Q: What does G0W0@ωB97X-D3(BJ)//ωB97X-D3(BJ) give for gaseous Cr(PF3)2 (name: bis(trifluorophosphine)chromium) (remark: not checked against measurements)?
A: The binding energy of the occupied level numbered 19 from the HOMO, degenerate sets counted once is 37.6 eV and the binding energy of the occupied level numbered 20 from the HOMO, degenerate sets counted once is 39.1 eV.

Q: What does G0W0@ωB97X-D3(BJ)//ωB97X-D3(BJ) give for gaseous TaCl4(Me-amd) (name: tetrachloro(N,N'-dimethylacetamidinato)tantalum) (remark: not checked against measurements)?
A: The binding energy of the occupied level numbered 19 from the HOMO, degenerate sets counted once is 22.1 eV, the binding energy of the occupied level numbered 20 from the HOMO, degenerate sets counted once is 24.0 eV, the binding energy of the occupied level numbered 21 from the HOMO, degenerate sets counted once is 24.0 eV, the binding energy of the occupied level numbered 22 from the HOMO, degenerate sets counted once is 24.6 eV, the binding energy of the occupied level numbered 23 from the HOMO, degenerate sets counted once is 24.7 eV and the binding energy of the occupied level numbered 24 from the HOMO, degenerate sets counted once is 27.6 eV.

Q: What does G0W0@ωB97X-D3(BJ)//ωB97X-D3(BJ) give for gaseous NbF5(py) (name: pentafluoro(pyridine)niobium) (remark: not checked against measurements)?
A: The binding energy of the occupied level numbered 19 from the HOMO, degenerate sets counted once is 25.4 eV, the binding energy of the occupied level numbered 20 from the HOMO, degenerate sets counted once is 26.3 eV, the binding energy of the occupied level numbered 21 from the HOMO, degenerate sets counted once is 30.4 eV, the binding energy of the occupied level numbered 22 from the HOMO, degenerate sets counted once is 35.0 eV and the binding energy of the occupied level numbered 23 from the HOMO, degenerate sets counted once is 35.9 eV.

Q: What does G0W0@ωB97X-D3(BJ)//ωB97X-D3(BJ) give for gaseous HfF4(py) (name: tetrafluoro(pyridine)hafnium) (remark: not checked against measurements)?
A: The binding energy of the occupied level numbered 19 from the HOMO, degenerate sets counted once is 30.4 eV, the binding energy of the occupied level numbered 20 from the HOMO, degenerate sets counted once is 35.0 eV and the binding energy of the occupied level numbered 21 from the HOMO, degenerate sets counted once is 35.7 eV.

Task: estimate the G0W0@ωB97X-D3(BJ)//ωB97X-D3(BJ) result for gaseous Ta(NEt2)2 (name: bis(diethylamido)tantalum) (remark: not checked against measurements).
Answer: binding energy of the occupied level numbered 19 from the HOMO, degenerate sets counted once 20.8 eV, binding energy of the occupied level numbered 20 from the HOMO, degenerate sets counted once 22.8 eV, binding energy of the occupied level numbered 21 from the HOMO, degenerate sets counted once 24.3 eV and binding energy of the occupied level numbered 22 from the HOMO, degenerate sets counted once 27.3 eV

Q: What does G0W0@ωB97X-D3(BJ)//ωB97X-D3(BJ) give for gaseous PtBr4 (name: platinum tetrabromide) (remark: not checked against measurements; a ground state's spin is unsure)?
A: The binding energy of the occupied level numbered 19 from the HOMO, degenerate sets counted once is 24.1 eV, the binding energy of the occupied level numbered 20 from the HOMO, degenerate sets counted once is 24.1 eV and the binding energy of the occupied level numbered 21 from the HOMO, degenerate sets counted once is 24.8 eV.

Task: estimate the G0W0@ωB97X-D3(BJ)//ωB97X-D3(BJ) result for gaseous Mo(NtBu)Me2 (name: (tert-butylimido)dimethylmolybdenum) (remark: not checked against measurements).
Answer: binding energy of the occupied level numbered 19 from the HOMO, degenerate sets counted once 22.4 eV, binding energy of the occupied level numbered 20 from the HOMO, degenerate sets counted once 22.9 eV and binding energy of the occupied level numbered 21 from the HOMO, degenerate sets counted once 26.7 eV

Task: estimate the G0W0@ωB97X-D3(BJ)//ωB97X-D3(BJ) result for gaseous Ta(NtBu)(NEtMe)3 (name: (tert-butylimido)tris(ethylmethylamido)tantalum (TBTEMT)) (remark: not checked against measurements).
Answer: binding energy of the occupied level numbered 19 from the HOMO, degenerate sets counted once 14.7 eV, binding energy of the occupied level numbered 20 from the HOMO, degenerate sets counted once 15.1 eV, binding energy of the occupied level numbered 21 from the HOMO, degenerate sets counted once 15.5 eV, binding energy of the occupied level numbered 22 from the HOMO, degenerate sets counted once 15.7 eV, binding energy of the occupied level numbered 23 from the HOMO, degenerate sets counted once 16.2 eV and binding energy of the occupied level numbered 24 from the HOMO, degenerate sets counted once 17.1 eV